[rVV10] C10H24Cu2N4O8 (space group P-1), under 1 GPa pressure (remark: not the ground state): net moment = 0.00 μB per atom